First-principles data

Q: What does r2SCAN meta-GGA give for the Vac$_\text{Ta}^{×}$ defect (14-fold site) in Ta$_{3}$W$_{4}$ (I4/mmm, #139) (35-atom cell, Ta-rich)?
A: The E$_{form}$ is 4.44 eV.

Task: estimate the DFT (PBEsol) result for the Vac$_\text{I}^{×}$ defect (3-fold site) in RbNa$_{2}$AcI$_{6}$ (R3, #146) (30-atom cell, from the pure elements).
Answer: E$_{form}$ 3.73 eV

Task: estimate the HSE06 hybrid DFT result for the Vac$_\text{Sr}^{×}$ defect in SrAg$_{6}$As$_{2}$ (P4/mmm, #123) (36-atom cell, from the pure elements) (remark: doubtful: it includes the strain energy of another functional's geometry).
Answer: E$_{form}$ 3.83 eV

Task: estimate the MACE-MPA-0 (machine-learned potential) result for the Vac$_\text{Se}^{×}$ defect (next to 3 Cd and 1 Mg) in MgCd$_{4}$S$_{3}$Se$_{2}$ (P1, #1) (30-atom cell, from the pure elements).
Answer: E$_{form}$ 2.81 eV

Task: estimate the PET-MAD-S 1.6 (machine-learned potential) result for the Vac$_\text{C}^{×}$ defect (site 2 of 3) in Si$_{6}$C$_{5}$Ge (C222, #21) (72-atom cell, from the pure elements).
Answer: E$_{form}$ 2.97 eV

Q: What does WC give for the Sc$_\text{Mg}^{×}$ defect in Mg$_{2}$Y$_{3}$Sc (P4/mmm, #123) (54-atom cell, from the pure elements) (remark: doubtful: it includes the strain energy of another functional's geometry)?
A: The E$_{form}$ is 0.35 eV.

Task: estimate the HSE06 hybrid DFT result for the Vac$_\text{In}^{×}$ defect (next to 2 N) in In$_{2}$Ga$_{2}$N$_{3}$As (Cm, #8) (32-atom cell, from the pure elements) (remark: doubtful: it includes the strain energy of another functional's geometry).
Answer: E$_{form}$ 0.53 eV

Task: estimate the optB88-vdW result for a neutral Se interstitial in Sn5Se4 (P21/c) (36-atom cell, Sn-rich) (remark: doubtful: it includes the strain energy of another functional's geometry).
Answer: E$_{form}$ 1.96 eV

Task: estimate the AM05 result for the Mg$_\text{Zn}^{×}$ defect (site 3 of 3) in MgZnSe$_{2}$ (Cm, #8) (24-atom cell, from the pure elements) (remark: doubtful: it includes the strain energy of another functional's geometry).
Answer: E$_{form}$ -1.17 eV

Q: What does HSE06 hybrid DFT give for the H$_\text{i}^{×}$ defect in La$_{3}$GaO (P4/mmm, #123) (25-atom cell, from the pure elements) (remark: doubtful: it includes the strain energy of another functional's geometry)?
A: The E$_{form}$ is -0.62 eV.

Task: estimate the HSE06+D3(BJ) result for the Se$_\text{Te}^{×}$ defect (next to 1 Hf and 2 Ta) in HfTaSe$_{2}$Te$_{2}$ (P-1, #2) (24-atom cell, from the pure elements) (remark: doubtful: it includes the strain energy of another functional's geometry).
Answer: E$_{form}$ -0.62 eV

Q: What does OFR2 give for the P$_\text{Al}^{×}$ defect (site 1 of 4) in CdAl$_{4}$P$_{4}$Se (R3m, #160) (40-atom cell, from the pure elements) (remark: doubtful: it includes the strain energy of another functional's geometry)?
A: The E$_{form}$ is 3.02 eV.

Q: What does r²SCAN+D4 give for the P$_\text{Al}^{×}$ defect (site 1 of 2) in Ga$_{5}$Al$_{2}$P$_{7}$ (Cm, #8) (42-atom cell, from the pure elements)?
A: The E$_{form}$ is 3.59 eV.

Task: estimate the SevenNet-l3i5 (machine-learned potential) result for the Cl$_\text{Br}^{×}$ defect (site 2 of 3) in OsClBr$_{3}$ (Cc, #9) (30-atom cell, from the pure elements) (remark: doubtful: it includes the strain energy of another functional's geometry).
Answer: E$_{form}$ -0.34 eV

Task: estimate the HSE06 hybrid DFT result for the Vac$_\text{Y}^{×}$ defect in YZrSb (I4/mmm, #139) (30-atom cell, from the pure elements) (remark: doubtful: it includes the strain energy of another functional's geometry).
Answer: E$_{form}$ 2.95 eV

Task: estimate the r2SCAN meta-GGA result for a neutral Mo vacancy (site 3 of 3) in NbMo5PtAg (Pmm2) (32-atom cell, from the pure elements).
Answer: E$_{form}$ 1.71 eV